DFT results

| compound | system | theory | remark | O K-edge XANES onset shift (same atom, with defect minus without) [eV] | O K-edge absorption centroid shift relative to the same atom without the defect [eV] |
|---|---|---|---|---|---|
| amorphous InGaZnO4 | O atom (of a hydroxyl; neighbours Zn at 1.96 Å (which has 4 O), Zn at 2.14 Å (5 O), Ga at 2.30 Å (6 O); H at 0.983 Å; 0.98 Å from the defect) at interstitial H (charge +1; as a hydroxyl; nearest metals Ga at 2.5 Å, Zn at 2.5 Å, Zn at 2.7 Å, Ga at 2.8 Å and Ga at 3.0 Å) | r2SCAN with a full core hole | such values missed their lab check; a learned potential made the glass; includes a lasting rearrangement of the glass | 1.47 | 0.82 |